Relaxed structures from a DFT study of interstitial Cu at the Zn core of the 30° Shockley partial in ZnSe (F-43m)

They can include metastable forms and reference structures, such as a clean host or a free molecule. Learned potentials proposed many of the starting structures, and made any amorphous part.

The defect in the dipole's cell (CuSe288Zn288, charge -2, net moment 1 μB), relaxed in r2SCAN:
577
Lattice="21.4935 -19.6491 0.9503 20.2659 19.6491 -1.1305 0 0 16.0278" pbc="T T T"
Zn 27.226 10.282 -0.522
Se 27.229 12.709 -0.479
Se 15.69 6.103 -0.387
Se 22.656 6.131 -0.37
Zn 18.002 6.92 -0.356
Zn 24.954 6.972 -0.436
Se 17.989 9.377 -0.378
Se 24.931 9.418 -0.437
Zn 13.33 10.178 -0.439
Zn 20.302 10.206 -0.378
Se 13.359 12.644 -0.423
Zn 22.63 13.499 -0.38
Se 20.315 12.659 -0.345
Zn 15.683 13.459 -0.347
Se 22.667 15.947 -0.305
Zn 18.068 16.756 -0.246
Zn 13.691 0.388 -0.043
Se 16.161 -3.697 0.141
Zn 25.43 -2.87 0.09
Se 30.221 -3.61 0.188
Se 13.917 -6.972 0.334
Zn 30.195 -6.094 0.301
Zn 11.543 -2.864 0.289
Zn 9.288 -6.144 0.548
Se 9.27 -3.726 0.619
Zn 32.585 -2.893 0.601
Se 37.235 -3.731 0.697
Zn 30.73 0.656 0.707
Zn 4.722 -2.846 0.756
Se 39.699 -0.431 0.837
Se 4.809 -0.397 0.863
Zn 37.407 0.399 0.913
Se 32.864 -0.459 0.981
Zn 9.388 0.282 1.048
Zn 2.544 0.431 0.967
Se 37.575 2.855 1.094
Zn 5.118 3.681 1.196
Zn 33.047 3.753 1.218
Se 33.057 6.19 1.284
Se 9.812 2.764 1.361
Se 30.744 3.001 1.402
Zn 7.516 6.905 1.391
Zn 28.391 7.064 1.442
Se 12.162 6.043 1.525
Se 28.393 9.487 1.467
Zn 26.079 13.52 1.542
Zn 12.169 3.536 1.58
Zn 26.162 3.708 1.592
Se 26.119 6.159 1.56
Zn 14.478 6.878 1.603
Zn 21.49 6.94 1.637
Se 14.494 9.35 1.57
Se 21.464 9.392 1.623
Zn 16.812 10.177 1.623
Zn 23.772 10.227 1.578
Se 23.771 12.671 1.615
Se 16.952 2.844 1.71
Se 23.883 2.859 1.703
Zn 19.252 3.662 1.725
Se 19.184 6.117 1.652
Se 16.841 12.639 1.652
Zn 19.159 13.473 1.664
Se 19.213 15.929 1.745
Zn 21.535 16.776 1.713
Se 28.761 -0.374 1.779
Se 21.761 -0.424 1.9
Zn 17.145 0.393 1.897
Zn 24.043 0.409 1.865
Se 14.876 -0.43 1.961
Se 24.249 -16.763 2.119
Se 19.625 -3.688 2.084
Se 26.649 -3.661 2.112
Zn 14.972 -2.873 2.133
Zn 21.928 -2.872 2.063
Zn 28.973 -2.816 2.132
Zn 19.623 -15.953 2.156
Se 19.696 -13.498 2.221
Se 26.657 -13.5 2.223
Zn 22.018 -12.673 2.194
Se 22.041 -10.215 2.21
Zn 24.364 -9.4 2.22
Se 17.381 -6.955 2.228
Se 24.359 -6.939 2.178
Zn 19.686 -6.136 2.173
Zn 26.684 -6.125 2.217
Zn 15.102 -12.66 2.306
Se 29.018 -10.259 2.305
Se 15.098 -10.221 2.337
Zn 17.406 -9.399 2.253
Se 31.353 -6.953 2.328
Zn 12.747 -6.139 2.338
Se 12.702 -3.719 2.286
Zn 31.337 -9.432 2.388
Zn 10.456 -9.389 2.49
Se 10.443 -6.962 2.535
Zn 33.69 -6.182 2.527
Se 33.738 -3.722 2.618
Zn 8.132 -2.82 2.634
Se 5.825 -3.7 2.744
Zn 36.074 -2.901 2.703
Zn 40.86 0.413 2.844
Se 36.236 -0.44 2.901
Zn 6.015 0.374 2.873
Se 8.225 -0.459 2.981
Se 1.384 -0.413 2.961
Zn 33.943 0.413 3.039
Zn 36.433 3.695 3.102
Se 6.259 2.846 3.2
Se 34.13 2.867 3.216
Zn 29.516 3.858 3.33
Zn 31.901 7.006 3.302
Zn 8.66 3.51 3.378
Se 8.668 6.036 3.399
Se 29.566 6.272 3.419
Zn 10.985 6.879 3.506
Se 11.001 9.365 3.455
Zn 27.232 10.269 3.491
Se 27.231 12.699 3.53
Se 13.429 2.797 3.622
Se 27.31 2.894 3.601
Se 15.686 6.098 3.616
Se 22.661 6.13 3.641
Zn 17.998 6.917 3.649
Zn 24.961 6.963 3.576
Se 17.986 9.376 3.628
Se 24.934 9.41 3.573
Zn 13.327 10.169 3.565
Zn 20.299 10.205 3.629
Se 13.359 12.635 3.58
Zn 22.627 13.499 3.628
Zn 27.53 0.455 3.729
Se 20.438 2.852 3.74
Zn 15.725 3.633 3.688
Zn 22.734 3.679 3.71
Se 20.312 12.659 3.663
Zn 15.681 13.457 3.655
Se 22.664 15.948 3.705
Zn 18.067 16.755 3.757
Se 11.44 -0.514 3.857
Se 18.315 -0.423 3.919
Se 25.241 -0.411 3.859
Zn 20.599 0.402 3.893
Zn 13.649 0.323 3.969
Zn 23.097 -15.948 4.125
Se 16.152 -3.692 4.145
Se 23.121 -3.681 4.078
Zn 18.443 -2.87 4.078
Zn 25.437 -2.861 4.091
Se 20.765 -16.778 4.15
Se 23.168 -13.488 4.195
Zn 18.549 -12.675 4.231
Zn 25.502 -12.679 4.219
Se 25.528 -10.213 4.228
Zn 20.878 -9.403 4.214
Se 20.861 -6.95 4.179
Se 27.867 -6.937 4.235
Zn 16.208 -6.132 4.232
Zn 23.177 -6.135 4.173
Se 30.211 -3.616 4.192
Se 16.235 -13.503 4.299
Se 18.563 -10.224 4.251
Zn 13.933 -9.399 4.347
Zn 27.86 -9.409 4.289
Se 13.911 -6.966 4.336
Zn 30.192 -6.092 4.307
Zn 11.562 -2.847 4.328
Se 11.622 -10.208 4.475
Zn 9.284 -6.132 4.559
Se 9.269 -3.721 4.617
Zn 32.564 -2.852 4.613
Se 37.235 -3.733 4.694
Zn 4.719 -2.847 4.768
Se 39.7 -0.432 4.836
Se 4.804 -0.398 4.885
Zn 37.409 0.388 4.906
Se 32.694 -0.423 4.966
Zn 2.538 0.429 4.978
Se 37.568 2.852 5.092
Zn 5.104 3.685 5.189
Zn 32.994 3.753 5.206
Se 30.648 3.05 5.325
Se 33.049 6.188 5.297
Se 9.894 2.767 5.434
Zn 7.509 6.918 5.368
Se 12.18 6.086 5.531
Zn 28.408 7.026 5.455
Se 28.4 9.459 5.476
Zn 26.087 13.523 5.545
Zn 12.202 3.605 5.578
Zn 26.193 3.697 5.638
Se 26.129 6.147 5.573
Zn 14.499 6.897 5.608
Zn 21.49 6.942 5.644
Se 14.499 9.364 5.578
Se 21.465 9.394 5.629
Zn 16.816 10.186 5.629
Zn 23.774 10.229 5.583
Se 23.776 12.676 5.62
Se 16.948 2.846 5.712
Se 23.904 2.857 5.716
Zn 19.248 3.663 5.729
Se 19.183 6.118 5.658
Se 16.838 12.646 5.66
Zn 19.156 13.477 5.671
Zn 21.528 16.778 5.721
Se 28.588 -0.447 5.765
Zn 10.27 0.279 5.764
Se 19.207 15.932 5.753
Se 21.78 -0.42 5.902
Zn 17.144 0.396 5.912
Zn 24.073 0.406 5.856
Se 14.877 -0.434 5.98
Se 24.24 -16.764 6.126
Se 19.627 -3.687 6.088
Se 26.626 -3.689 6.122
Zn 21.931 -2.87 6.067
Zn 28.952 -2.866 6.139
Zn 19.623 -15.955 6.161
Se 19.693 -13.5 6.227
Se 26.652 -13.497 6.224
Zn 22.017 -12.676 6.202
Se 22.037 -10.22 6.217
Zn 24.361 -9.409 6.228
Se 17.381 -6.954 6.232
Se 24.35 -6.951 6.186
Zn 19.687 -6.135 6.178
Zn 26.674 -6.147 6.227
Zn 14.981 -2.874 6.152
Zn 30.719 0.597 6.167
Zn 15.091 -12.658 6.303
Se 29.015 -10.251 6.303
Se 15.095 -10.219 6.341
Zn 17.404 -9.399 6.258
Se 31.353 -6.954 6.333
Se 12.714 -3.735 6.305
Zn 31.338 -9.434 6.393
Zn 12.749 -6.156 6.354
Zn 10.455 -9.399 6.494
Se 10.443 -6.972 6.538
Zn 33.692 -6.185 6.527
Se 33.748 -3.727 6.607
Zn 8.162 -2.855 6.652
Zn 36.086 -2.908 6.706
Se 5.84 -3.692 6.75
Se 36.255 -0.451 6.893
Se 8.211 -0.434 6.906
Zn 5.98 0.448 6.879
Zn 40.847 0.413 6.853
Se 1.372 -0.412 6.969
Zn 33.925 0.296 7.001
Zn 36.516 3.735 7.112
Se 34.145 2.829 7.221
Se 6.271 2.889 7.196
Zn 31.894 7.011 7.313
Cu 31.781 2.322 7.434
Zn 8.669 3.626 7.365
Se 8.662 6.105 7.393
Zn 29.583 3.836 7.478
Se 29.572 6.254 7.454
Zn 10.997 6.891 7.52
Se 11.004 9.375 7.465
Zn 27.236 10.264 7.491
Se 27.232 12.695 7.534
Se 13.44 2.827 7.628
Se 27.357 2.853 7.628
Se 15.689 6.104 7.625
Se 22.663 6.129 7.645
Zn 24.964 6.966 7.58
Se 17.987 9.379 7.634
Se 24.936 9.412 7.578
Zn 13.329 10.177 7.574
Zn 20.3 10.207 7.635
Se 13.356 12.642 7.592
Zn 22.627 13.499 7.633
Se 20.437 2.852 7.743
Zn 15.746 3.644 7.7
Zn 22.733 3.676 7.712
Zn 18.001 6.921 7.657
Se 20.312 12.66 7.667
Zn 15.678 13.46 7.667
Se 22.665 15.948 7.707
Zn 27.495 0.378 7.8
Zn 18.062 16.757 7.767
Se 11.448 -0.466 7.935
Se 18.327 -0.422 7.924
Se 25.206 -0.427 7.891
Zn 20.612 0.403 7.895
Zn 13.69 0.387 7.971
Zn 23.094 -15.948 8.134
Se 23.113 -3.687 8.087
Zn 18.45 -2.869 8.085
Zn 25.429 -2.873 8.102
Se 20.76 -16.779 8.157
Se 23.169 -13.488 8.202
Zn 18.553 -12.67 8.238
Zn 25.506 -12.682 8.229
Se 25.529 -10.216 8.237
Zn 20.877 -9.403 8.221
Se 20.858 -6.951 8.186
Se 27.87 -6.943 8.244
Zn 16.212 -6.137 8.239
Zn 23.173 -6.139 8.181
Se 16.162 -3.697 8.155
Se 30.229 -3.613 8.2
Se 16.229 -13.484 8.307
Se 18.561 -10.221 8.258
Zn 27.864 -9.419 8.301
Se 13.917 -6.973 8.348
Zn 30.194 -6.094 8.313
Zn 11.543 -2.866 8.303
Zn 13.936 -9.405 8.357
Se 11.622 -10.205 8.485
Zn 9.288 -6.148 8.561
Se 9.27 -3.73 8.633
Zn 32.612 -2.94 8.64
Se 37.229 -3.729 8.711
Zn 30.768 0.543 8.673
Zn 4.72 -2.846 8.769
Se 39.69 -0.43 8.848
Se 4.806 -0.397 8.874
Zn 37.39 0.383 8.918
Zn 2.54 0.431 8.977
Se 32.937 -0.545 9.096
Zn 9.388 0.281 9.062
Se 37.563 2.848 9.108
Zn 5.116 3.68 9.209
Zn 33.02 3.786 9.322
Se 33.057 6.207 9.304
Se 9.812 2.762 9.375
Zn 7.515 6.904 9.405
Se 12.161 6.042 9.539
Zn 28.405 7.036 9.468
Se 28.399 9.467 9.485
Se 30.7 3.023 9.558
Zn 12.169 3.536 9.593
Zn 26.189 3.7 9.61
Se 26.128 6.15 9.577
Zn 14.478 6.876 9.616
Zn 21.491 6.941 9.647
Se 14.493 9.349 9.584
Se 21.464 9.392 9.634
Zn 16.81 10.177 9.636
Zn 23.773 10.225 9.589
Se 23.771 12.67 9.626
Zn 26.08 13.517 9.55
Se 16.953 2.845 9.722
Se 23.902 2.858 9.72
Zn 19.253 3.662 9.736
Se 19.184 6.118 9.664
Se 16.84 12.638 9.665
Zn 19.157 13.474 9.677
Zn 21.534 16.777 9.725
Se 28.779 -0.375 9.793
Se 19.212 15.93 9.756
Se 21.771 -0.421 9.917
Zn 17.145 0.394 9.91
Zn 24.057 0.408 9.882
Se 14.876 -0.43 9.975
Se 24.247 -16.763 10.13
Se 19.627 -3.686 10.099
Se 26.652 -3.662 10.124
Zn 14.972 -2.873 10.147
Zn 21.931 -2.87 10.077
Zn 28.976 -2.815 10.137
Zn 19.619 -15.956 10.169
Se 19.693 -13.5 10.233
Se 26.656 -13.501 10.236
Zn 22.016 -12.674 10.208
Se 22.04 -10.216 10.224
Zn 24.364 -9.4 10.234
Se 17.382 -6.952 10.243
Se 24.36 -6.94 10.191
Zn 19.688 -6.134 10.187
Zn 26.685 -6.126 10.23
Zn 15.104 -12.652 10.336
Se 29.016 -10.26 10.319
Zn 17.408 -9.396 10.27
Se 31.351 -6.955 10.344
Se 12.702 -3.72 10.3
Se 15.099 -10.215 10.353
Zn 31.335 -9.434 10.402
Zn 12.746 -6.14 10.353
Zn 10.455 -9.392 10.504
Se 10.443 -6.965 10.549
Zn 33.694 -6.206 10.556
Zn 8.131 -2.821 10.646
Se 33.749 -3.754 10.668
Zn 36.076 -2.906 10.726
Se 5.825 -3.703 10.755
Se 36.27 -0.446 10.941
Zn 6.014 0.373 10.884
Zn 40.862 0.413 10.853
Se 8.223 -0.461 10.992
Se 1.386 -0.413 10.972
Zn 33.984 0.411 11.089
Zn 36.447 3.698 11.131
Se 6.259 2.846 11.212
Se 34.146 2.867 11.257
Zn 31.901 7.014 11.331
Zn 8.66 3.509 11.392
Se 8.668 6.035 11.413
Se 29.569 6.275 11.473
Zn 10.984 6.878 11.52
Se 11.001 9.364 11.47
Zn 27.231 10.271 11.497
Se 27.23 12.7 11.54
Se 13.429 2.796 11.636
Se 27.318 2.892 11.639
Zn 29.53 3.864 11.56
Se 15.686 6.097 11.629
Zn 24.962 6.963 11.587
Se 17.986 9.376 11.641
Se 24.934 9.41 11.584
Zn 13.329 10.159 11.584
Zn 20.299 10.206 11.64
Se 13.366 12.622 11.607
Zn 22.627 13.499 11.639
Zn 15.725 3.632 11.7
Zn 22.734 3.68 11.717
Se 22.661 6.131 11.652
Zn 17.997 6.917 11.66
Se 20.312 12.66 11.675
Zn 15.686 13.452 11.673
Se 22.665 15.948 11.717
Zn 27.558 0.454 11.757
Se 20.438 2.853 11.751
Zn 18.074 16.752 11.773
Se 11.439 -0.513 11.87
Se 18.317 -0.421 11.932
Se 25.263 -0.409 11.878
Zn 20.6 0.403 11.905
Zn 13.648 0.323 11.982
Zn 23.097 -15.948 12.136
Se 23.125 -3.678 12.092
Zn 18.444 -2.869 12.092
Zn 25.442 -2.86 12.102
Se 20.765 -16.778 12.161
Se 23.168 -13.487 12.208
Zn 18.553 -12.673 12.248
Zn 25.502 -12.677 12.233
Se 25.529 -10.211 12.242
Zn 20.88 -9.401 12.228
Se 20.864 -6.948 12.193
Se 27.869 -6.933 12.249
Zn 16.209 -6.131 12.247
Zn 23.179 -6.133 12.186
Se 16.152 -3.69 12.159
Se 30.211 -3.605 12.209
Se 16.241 -13.501 12.32
Se 18.565 -10.222 12.266
Zn 27.862 -9.406 12.303
Zn 30.195 -6.087 12.321
Zn 11.561 -2.846 12.342
Zn 13.935 -9.397 12.366
Se 13.912 -6.964 12.352
Se 11.622 -10.201 12.493
Zn 9.284 -6.131 12.571
Se 9.269 -3.72 12.63
Zn 32.559 -2.853 12.642
Se 37.244 -3.739 12.714
Zn 4.719 -2.847 12.779
Se 4.805 -0.397 12.897
Se 39.728 -0.437 12.856
Zn 37.449 0.401 12.925
Se 32.713 -0.402 13.03
Zn 2.539 0.43 12.99
Se 37.587 2.857 13.113
Zn 5.105 3.686 13.201
Zn 33.041 3.757 13.279
Se 33.055 6.194 13.315
Se 9.893 2.768 13.447
Zn 7.51 6.92 13.381
Se 30.731 3.02 13.48
Se 12.181 6.085 13.545
Zn 28.394 7.057 13.482
Se 28.393 9.482 13.493
Zn 12.202 3.605 13.591
Se 26.122 6.153 13.589
Zn 14.5 6.892 13.624
Se 14.503 9.359 13.596
Se 21.464 9.395 13.641
Zn 16.819 10.183 13.644
Zn 23.773 10.231 13.593
Se 23.776 12.677 13.632
Zn 26.085 13.527 13.555
Se 16.945 2.845 13.725
Se 23.892 2.857 13.73
Zn 19.246 3.663 13.739
Zn 26.174 3.701 13.657
Se 19.181 6.119 13.67
Zn 21.487 6.943 13.654
Se 16.844 12.642 13.677
Zn 19.161 13.474 13.686
Zn 21.533 16.777 13.735
Se 28.615 -0.429 13.818
Zn 10.27 0.28 13.778
Se 19.213 15.929 13.769
Se 21.782 -0.42 13.914
Zn 17.143 0.397 13.924
Zn 24.075 0.408 13.865
Se 14.876 -0.433 13.993
Se 24.241 -16.763 14.137
Se 19.628 -3.686 14.102
Se 26.63 -3.681 14.136
Zn 21.932 -2.869 14.081
Zn 30.752 0.66 14.104
Zn 19.632 -15.951 14.177
Se 19.7 -13.497 14.242
Se 26.653 -13.495 14.237
Zn 22.021 -12.673 14.217
Se 22.04 -10.216 14.232
Zn 24.364 -9.405 14.242
Se 17.383 -6.953 14.246
Se 24.353 -6.946 14.2
Zn 19.689 -6.134 14.192
Zn 26.677 -6.141 14.24
Zn 14.981 -2.872 14.166
Zn 28.956 -2.861 14.162
Zn 15.102 -12.658 14.334
Se 29.016 -10.248 14.317
Zn 17.407 -9.398 14.274
Se 31.355 -6.95 14.348
Se 12.713 -3.732 14.319
Se 15.098 -10.219 14.357
Zn 31.34 -9.431 14.406
Zn 12.749 -6.153 14.368
Zn 10.454 -9.392 14.512
Zn 33.693 -6.181 14.544
Se 10.442 -6.966 14.552
Se 33.751 -3.718 14.627
Zn 8.162 -2.853 14.665
Zn 36.093 -2.91 14.72
Se 5.84 -3.689 14.762
Se 36.29 -0.452 14.909
Se 8.211 -0.433 14.92
Zn 5.979 0.448 14.892
Zn 40.862 0.415 14.874
Se 1.383 -0.413 14.985
Zn 34.009 0.368 14.997
Zn 36.446 3.688 15.127
Se 34.149 2.842 15.239
Se 6.271 2.89 15.209
Zn 31.896 7.015 15.331
Zn 8.669 3.627 15.378
Se 8.662 6.106 15.406
Zn 29.587 3.856 15.476
Se 29.565 6.273 15.466
Zn 10.998 6.891 15.534
Se 11.006 9.376 15.478
Se 13.441 2.827 15.642
Se 27.347 2.874 15.644
Zn 15.747 3.642 15.715
Zn 22.719 3.679 15.723
Zn 27.476 0.406 15.83
Se 20.427 2.851 15.755
Se 11.448 -0.464 15.949
Se 18.324 -0.423 15.936
Se 25.201 -0.423 15.904
Zn 20.608 0.402 15.905
Zn 23.099 -15.946 16.149
Se 23.113 -3.685 16.101
Zn 18.45 -2.87 16.098
Se 20.769 -16.777 16.174
Se 23.172 -13.487 16.217
Zn 25.508 -12.68 16.243
Zn 20.877 -9.403 16.235
Se 20.859 -6.951 16.2
Zn 23.174 -6.138 16.195
Se 16.238 -13.507 16.322
Zn 18.549 -12.676 16.253
Se 18.562 -10.224 16.273
Se 25.531 -10.214 16.251
Zn 27.866 -9.416 16.315
Se 27.871 -6.939 16.258
Zn 16.213 -6.137 16.253
Zn 13.937 -9.403 16.372
Se 11.621 -10.201 16.499
